DFT results

* YBi$_{3}$Ta$_{12}$O$_{36}$ [Cm]: HSE06 with spin-orbit coupling overall share of the conduction edge's spins on one axis in HSE06 92 %, valley splitting of the valence edge in HSE06 0.000 meV, excess of the least direct gap over the band gap with spin-orbit coupling in HSE06 0.01 eV